Calculated properties

Formula  Symmetry  System  Theory  Result
ScInGaN3  Cm, no. 8  ε_biax = +0.8% in the (100) plane  DFT (PBEsol)  maximum distance from Ga to its first-shell neighbors 2.032 Å; lattice strain perpendicular to the (100) planes -0.750 %
Al3InP4  P-43m, no. 215  -  PET-OMAD-S (machine-learned potential)  lowest zone-centre optic mode frequency (negative when imaginary) 82.86 cm-1
In2PSb  R3m, no. 160  pressurized to 8 GPa  r²SCAN+D3(BJ)  volume 27 Å^3/atom
bismuth selenide  -  2D sheet  CHGNet 0.3.0 (machine-learned potential)  lowest zone-centre optic mode frequency (negative when imaginary) 10.22 cm-1